Calculated properties

SOGGA gives Al1 Ga3 Sb4 (No. 38) (+2.4% uniaxial strain along [001], other dimensions held) (remark: without LO-TO splitting) a highest-frequency Γ mode without LO–TO splitting of 316 1/cm.
LDA predicts that Bi3PS2 (Immm) (remark: without LO-TO splitting) has a highest-frequency Γ mode without LO–TO splitting of 228 1/cm.
HSE06 gives Mg1 Se3 Sr2 (No. 164) a theoretical min. direct gap of 3.231 eV.
HSE06 gives SnTe (P63/mmc) a DOS within ~0.4 eV of EF of 0.157 states/eV per atom and a frequency of the highest optical mode at Γ in the computed cell of 135.6 1/cm.
MS-PBEl gives Al1 F6 Ta1 (No. 225) a volume of 24.6 Å3/atom.
r²SCAN predicts that I1 Na1 O3 (No. 161) has a mean electronic dielectric constant ε∞ of 3.358, a n∞ (orientational average) of 1.833 and a ne − no of -0.089. When I1 Na1 O3 (orthorhombic, Pnma) is measured, the refractive index is 1.58 (at 589 nm, least principal value).
r²SCAN+D3(BJ) predicts that Hf2 S2 Se3 Te1 Zr1 (No. 8) has an E_form of -1.57 eV/atom.
r²SCAN predicts that Ge1 O7 Sc2 Si1 (No. 8) (-2.25% biaxial strain in the (001) plane) has a theoretical min. direct gap of 5.301 eV.